First-principles data

Ag incorporated on the Bi sublattice (AgBi) in GeBi$_2$Te$_4$ (space group R$\bar{3}$m, #166) (1 in 8) was studied in r2SCAN+rVV10, where its substitution energy E$_{sub}$ equals 1.3 eV. The (11-20) surface of TiNbMo2N4 (space group P-6m2) (4.3 Å film) was studied in BEEF-vdW, where its computed energy gap equals 0.0 eV. S incorporated on the O sublattice (SO) (site 3 of 7) in HgSrAs$_2$O$_7$ (space group P$\bar{1}$, #2) (3.57% S) was studied in hybrid DFT (HSE06), where its lattice constant a equals 5.905 Å, its unit-cell edge length b equals 7.320 Å, its lattice parameter c equals 7.674 Å, its ⟨d$_{NN}$⟩ at the dopant site equals 2.079 Å and its volumetric strain based on volume per atom equals 3.003 %. Within rSCAN, a neutral vacant La site (VLa) in Ru$_2$LaSrSi$_2$ (space group P4mm, #99) (24-atom cell) is found to have a density of states within about 0.4 eV of the Fermi energy of 0.498 states/eV per atom. Within DFT (r2SCAN), La2ZnCrO6 (space group R-3, rhombohedral) is found to have a lattice constant a of 5.569 Å and a lattice parameter c of 13.28 Å. Within DFT (r2SCAN), the (100) surface of Cu$_2$SrAsSb (space group P4/nmm, #129) (8.8 Å film) is found to have a WF of 4.1 eV. Within hybrid DFT (HSE06), a sheet of In2Si2P3Br3 (remark: doubtful) is found to have a valence band maximum below the vacuum level of 6.3 eV. A neutral vacant O site (VO) in ScAcTeO$_6$ (space group P312, #149) (27-atom cell, from the pure elements) was studied in DFT (PBEsol), where its ΔE$_f$ equals 3.1 eV. Within r2SCAN+SOC, the (10$\bar{1}$0) surface of GaRhZr (space group P$\bar{6}$2m, #189) (12.5 Å film) (remark: doubtful: it includes the strain energy of another functional's geometry) is found to have an E$_{surf}$ of 2.1 J/m2. Within DFT (PBEsol), the (101) surface of Cu2CoBr4 (space group I-42m) (14.8 Å film) is found to have a valence band maximum below the vacuum level of 5.4 eV. The (11$\bar{2}$0) surface of SnSi$_8$C (space group R3m, #160) (7.5 Å film) was studied in DFT (PBEsol), where its WF equals 4.9 eV. Within r2SCAN+rVV10, the (110) surface of ZnCo$_2$Si (space group P4/mmm, #123) (7.6 Å film) is found to have a density of states within about 0.2 eV of the Fermi energy of 0.738 states/eV per atom.